compound & space group & system & theory & remark & result \\
\hline
baddeleyite-type HfO2 & - & C_i center, total magnetic moment 1 μB for q = +3 and 0 μB for q = +2, metastable configuration at q = +2 & DD-r²SCAN & one charge is never the lowest (negative U) & total mass-weighted distortion ΔQ (+3/+2) 3.29 amu^½ Å; largest single-atom relaxation between charge states +3 and +2 0.31 angstrom \\
zinc-blende SiGe & F-43m & interstitial Co, an ordered alloy, net spin 2 μB at charge +1 and 3 μB at charge 0 & HISS & - & total mass-weighted distortion ΔQ (+1/0) 0.29 amu^½ Å; largest single-atom relaxation between charge states +1 and 0 0.01 angstrom \\